Task: estimate the r2SCAN + SOC result for conduction electrons in orthorhombic CdZnSe2 (Pmn2_1, no. 31).
Answer: highest power factor over relaxation time (300 K) 1.3 ×10¹⁰ W/(m K² s), highest power factor over relaxation time (600 K) 3.7 ×10¹⁰ W/(m K² s) and highest power factor over relaxation time (900 K) 6.6 ×10¹⁰ W/(m K² s)

Q: What does HSE06 give for monoclinic ZrO(SeO4) (C2/c, no. 15)?
A: The electronic permittivity is 3.23, the refractive index is 1.80, the birefringence is 0.250, the reflectance below the gap is 0.081 and the electronic polarisability is 10.6 Å³ per formula unit.

Task: estimate the r²SCAN result for monoclinic ScAl7N8 (Cm, no. 8).
Answer: isochoric specific heat at 298 K 0.714 J/(g K)

Q: What does HSE06 + SOC give for hole carriers in orthorhombic NaNb3O8 (Ibam, no. 72)?
A: The highest power factor over relaxation time (300 K) is 21 ×10¹⁰ W/(m K² s), the highest power factor over relaxation time (600 K) is 36 ×10¹⁰ W/(m K² s) and the highest power factor over relaxation time (900 K) is 46 ×10¹⁰ W/(m K² s).

Task: estimate the HSE06 + SOC result for holes in ZnGa2Te2S2 (P1).
Answer: Seebeck coefficient at 300 K (doping 1e+18 per cm³) 509 μV/K, Seebeck coefficient at 300 K (doping 1e+19 per cm³) 314 μV/K, Seebeck coefficient at 300 K (doping 1e+20 per cm³) 143 μV/K and Seebeck coefficient at 300 K (doping 1e+21 per cm³) 46 μV/K

Task: estimate the r2SCAN + SOC result for holes in CdIn2SnAs4 (I-42m) (remark: The undoped crystal's own electrons and holes change the coefficient by 10 μV/K or more up to 10¹⁹ per cm³ at 300 K, up to 10¹⁹ at 600 K and up to 10²⁰ at 900 K, and the second set's often at heavier doping and lower temperature too. Those values, of which some even have their sign reversed, hang on the gap, and on giving electrons and holes the same relaxation time. r2SCAN usually makes a gap too narrow. HSE06 gives these bands a gap of 0.30 eV).
Answer: highest power factor over relaxation time (with a coefficient of at least 100 microvolt per K, 300 K) 5.7 ×10¹⁰ W/(m K² s) and highest power factor over relaxation time (with a coefficient of at least 100 microvolt per K, 600 K) 28 ×10¹⁰ W/(m K² s)

Task: estimate the HSE06 + SOC result for MgAuO2 (Cmmm).
Answer: undoped conductivity over relaxation time (c, 300 K) 0.0069 ×10¹⁸ per Ω m s, undoped conductivity over relaxation time (c, 600 K) 0.65 ×10¹⁸ per Ω m s and undoped conductivity over relaxation time (c, 900 K) 3.5 ×10¹⁸ per Ω m s

Task: estimate the r2SCAN+U result for trigonal Sr3Fe2SnO9 (P-3m1, no. 164).
Answer: nearest neighbours (Fe–O) 1.92 Å, nearest neighbours (Sn–O) 2.02 Å and nearest neighbours (Sr–O) 2.74 Å